Simulation summary

Compound; Case; Functional; Remark; Result
sulfur–vanadium neutral-atom pair in isolation; lowest electronic state found, relative to the separate atoms; scalar-relativistic LDA; not checked against measurements; "interaction energy ΔE_int at 0.5 Å 784.1 eV; interaction energy ΔE_int at 0.6 Å 465.1 eV; interaction energy ΔE_int at 0.7 Å 290.3 eV; interaction energy ΔE_int at 0.8 Å 175.8 eV; interaction energy ΔE_int at 0.9 Å 104.1 eV; interaction energy ΔE_int at 1 Å 62.41 eV"
lanthanum–platinum neutral-atom pair in isolation; lowest electronic state found, relative to the separate atoms; scalar-relativistic PBE0; "not checked against measurements; lacks spin-orbit coupling, which matters here"; "interaction energy ΔE_int at 2 Å -3.988 eV; interaction energy ΔE_int at 2.2 Å -5.556 eV"
an isolated pair of neutral Br and Pt atoms; lowest electronic state found, relative to the separate atoms; scalar-relativistic ωB97M-V; not checked against measurements; "interaction energy ΔE_int at 0.8 Å 580.4 eV; interaction energy ΔE_int at 0.9 Å 356.5 eV; interaction energy ΔE_int at 1 Å 220.6 eV"
chlorine–titanium neutral-atom pair in isolation; lowest electronic state found, relative to the separate atoms; scalar-relativistic MP2; not checked against measurements; "interaction energy ΔE_int at 0.5 Å 821.2 eV; interaction energy ΔE_int at 0.6 Å 492.5 eV; interaction energy ΔE_int at 0.7 Å 310.9 eV; interaction energy ΔE_int at 0.8 Å 190.4 eV; interaction energy ΔE_int at 0.9 Å 115.5 eV; interaction energy ΔE_int at 1 Å 72.31 eV"
copper–indium neutral-atom pair in isolation; lowest electronic state found, relative to the separate atoms; scalar-relativistic MP2; not checked against measurements; "interaction energy ΔE_int at 1.6 Å 8.950 eV; interaction energy ΔE_int at 1.8 Å 2.199 eV; interaction energy ΔE_int at 2 Å -0.631 eV; interaction energy ΔE_int at 2.2 Å -1.732 eV"
carbon–strontium neutral-atom pair in isolation; lowest electronic state found, relative to the separate atoms; scalar-relativistic ωB97M-V; not checked against measurements; "interaction energy ΔE_int at 0.9 Å 68.53 eV; interaction energy ΔE_int at 1 Å 41.19 eV; interaction energy ΔE_int at 1.1 Å 24.85 eV; interaction energy ΔE_int at 1.2 Å 15.15 eV; interaction energy ΔE_int at 1.3 Å 9.322 eV; interaction energy ΔE_int at 1.4 Å 5.700 eV"
carbon–tin neutral-atom pair in isolation; lowest electronic state found, relative to the separate atoms; scalar-relativistic MP2; not checked against measurements; "interaction energy ΔE_int at 1 Å 48.27 eV; interaction energy ΔE_int at 1.1 Å 29.86 eV; interaction energy ΔE_int at 1.2 Å 17.82 eV; interaction energy ΔE_int at 1.3 Å 9.869 eV; interaction energy ΔE_int at 1.4 Å 4.681 eV; interaction energy ΔE_int at 1.5 Å 1.391 eV"
technetium–palladium neutral-atom pair in isolation; lowest electronic state found, relative to the separate atoms; scalar-relativistic r²SCAN; not checked against measurements; "interaction energy ΔE_int at 0.7 Å 950.8 eV; interaction energy ΔE_int at 0.8 Å 549.9 eV; interaction energy ΔE_int at 0.9 Å 322.8 eV"
fluorine–sodium neutral-atom pair in isolation; lowest electronic state found, relative to the separate atoms; scalar-relativistic r²SCAN; not checked against measurements; "interaction energy ΔE_int at 0.1 Å 7566.8 eV; interaction energy ΔE_int at 0.125 Å 5308.3 eV; interaction energy ΔE_int at 0.15 Å 3916.6 eV; interaction energy ΔE_int at 0.2 Å 2367.6 eV; interaction energy ΔE_int at 0.25 Å 1548.6 eV; interaction energy ΔE_int at 0.3 Å 1045.8 eV"
silicon–antimony neutral-atom pair in isolation; lowest electronic state found, relative to the separate atoms; scalar-relativistic ωB97M-V; not checked against measurements; "interaction energy ΔE_int at 0.7 Å 484.4 eV; interaction energy ΔE_int at 0.8 Å 294.4 eV; interaction energy ΔE_int at 0.9 Å 182.4 eV; interaction energy ΔE_int at 1 Å 116.7 eV; interaction energy ΔE_int at 1.1 Å 76.80 eV; interaction energy ΔE_int at 1.2 Å 51.39 eV"
helium–xenon neutral-atom pair in isolation; lowest electronic state found, relative to the separate atoms; scalar-relativistic ωB97M-V; the same calculation in r2SCAN missed its lab check on noble gases' repulsion below 80 eV; "interaction energy ΔE_int at 0.8 Å 69.98 eV; interaction energy ΔE_int at 0.9 Å 47.10 eV; interaction energy ΔE_int at 1 Å 33.06 eV; interaction energy ΔE_int at 1.1 Å 24.06 eV; interaction energy ΔE_int at 1.2 Å 17.91 eV; interaction energy ΔE_int at 1.3 Å 13.45 eV"
an isolated pair of neutral Ba and Au atoms; lowest electronic state found, relative to the separate atoms; scalar-relativistic Hartree-Fock; not checked against measurements; "interaction energy ΔE_int at 0.9 Å 576.8 eV; interaction energy ΔE_int at 1 Å 363.0 eV; interaction energy ΔE_int at 1.1 Å 230.2 eV; interaction energy ΔE_int at 1.2 Å 147.7 eV; interaction energy ΔE_int at 1.3 Å 96.06 eV; interaction energy ΔE_int at 1.4 Å 63.18 eV"
an isolated pair of neutral Na and Cs atoms; lowest electronic state found, relative to the separate atoms; scalar-relativistic r²SCAN; not checked against measurements; "interaction energy ΔE_int at 1.2 Å 53.01 eV; interaction energy ΔE_int at 1.3 Å 38.46 eV; interaction energy ΔE_int at 1.4 Å 28.20 eV; interaction energy ΔE_int at 1.5 Å 20.72 eV; interaction energy ΔE_int at 1.6 Å 15.19 eV; interaction energy ΔE_int at 1.8 Å 8.144 eV"
krypton–cadmium neutral-atom pair in isolation; lowest electronic state found, relative to the separate atoms; scalar-relativistic MP2; not checked against measurements; "interaction energy ΔE_int at 0.45 Å 3512.0 eV; interaction energy ΔE_int at 0.5 Å 2532.7 eV; interaction energy ΔE_int at 0.6 Å 1432.6 eV; interaction energy ΔE_int at 0.7 Å 867.4 eV; interaction energy ΔE_int at 0.8 Å 533.3 eV; interaction energy ΔE_int at 0.9 Å 326.8 eV"
an isolated pair of neutral Al and Ca atoms; lowest electronic state found, relative to the separate atoms; scalar-relativistic MP2; "not checked against measurements; less sure, as one determinant describes the pair poorly"; interaction energy ΔE_int at 0.35 Å 1654.6 eV
chlorine–potassium neutral-atom pair in isolation; lowest electronic state found, relative to the separate atoms; scalar-relativistic PBE0; not checked against measurements; "interaction energy ΔE_int at 0.45 Å 1018.2 eV; interaction energy ΔE_int at 0.5 Å 769.1 eV; interaction energy ΔE_int at 0.6 Å 472.0 eV; interaction energy ΔE_int at 0.7 Å 311.9 eV; interaction energy ΔE_int at 0.8 Å 207.0 eV; interaction energy ΔE_int at 0.9 Å 134.3 eV"